Ruddlesden–Popper Sr3Ti2O7 [I4/mmm], neutral strontium vacancy (12-fold site), calculated in a cell of 24 atoms by PBE -> mean outward shift of the defect site's first shell of neighbours 0.031 Å, largest shift of a host atom 0.067 Å
monoclinic AlNbO4 [C2/m], (001) face, 6.2 Å thick by PBEsol -> surface energy 0.82 J/m²
δ′-Ti2N, carbon incorporated on the nitrogen sublattice, sublattice concentration 1/10 by PBE -> density of states within about 0.4 eV of the Fermi level 0.503 states/eV per atom
trigonal TaNb2Ru9 [P-3m1] by PET-OMat-S (machine-learned potential) -> formation energy -0.13 eV per atom
VTaC2 [R-3m], (10-10) surface, 5.3 Å film by PBE -> density of states within about 0.2 eV of the Fermi level 0.490 states/eV per atom
tetragonal Sn3N4 [I4_1/amd], gallium incorporated on the tin sublattice (4-fold site), sublattice concentration 1/12 by r2SCAN (remark: doubtful: the run may have ended in a false, metastable or unconverged electronic or spin state) -> net spin moment of the cell 0.013 μB, largest spin moment on one atom 0.001 μB
triclinic TaNbBr5Cl3 [P1] by PET-OMat-S+D3(BJ) (machine-learned potential) -> formation energy -1.31 eV per atom
monoclinic Al6P3Sb2As [C2] by PBE -> lattice constant a 12.93 Å, lattice constant b 5.770 Å, lattice constant c 8.185 Å, density 3.287 g/cm³, mean distance to the nearest neighbour 2.463 Å, β of the conventional cell 108.6 °
RbKS3 [Cmc21] by optB88-vdW -> electron effective mass 0.59 electron masses
orthorhombic Pb3S2Se [Imm2], (100) face, 4.3 Å thick by WC -> calculated smallest direct gap 1.794 eV
Ge3N4, thin film exposing the (0001) face, about 8 Å thick, with arsenic in place of the outermost nitrogen by PBE -> mean distance to the nearest neighbour 1.847 Å, height between the outermost atoms 9.023 Å, distance from a replaced site to the nearest atom of the rest of the film 2.489 Å
monoclinic Bi4Sb4Te11Se [Pm] by RPBE+D3 (remark: doubtful: it includes the strain energy of another functional's geometry) -> formation energy -0.19 eV per atom
tetragonal TiNbCo6 [P4/mmm] by RPBE -> volume 12.0 Å³ per atom
orthorhombic Pb6ZnSnSe3Te5 [Amm2] by SevenNet-0 (machine-learned potential) -> highest zone-centre vibration of the computed cell 131.1 cm⁻¹
rock-salt TiN [Fm-3m] by PBE -> density of states within about 0.2 eV of the Fermi level 0.409 states/eV per atom, mean Fermi velocity 7.212 10⁵ m/s
rock-salt ZrN, (001) face, 15.9 Å thick by r2SCAN -> surface energy 1.58 J/m²